compound; symmetry; system; theory; remark; ²⁵Mg nuclear quadrupole coupling constant [MHz]; spin density integrated over the atom's Voronoi cell [electrons]
MgO; Fm-3m; F on O's site next to interstitial H, charge +1, spin 1/2, about C3v symmetry, nucleus: Mg with 1 H at 2.00 Å and 6 O at 2.08 to 2.16 Å, 2.0 Å from the atom with the most spin; PBEsol on HSE06 geometries; this charge is never the stable one; 0.42; -0.004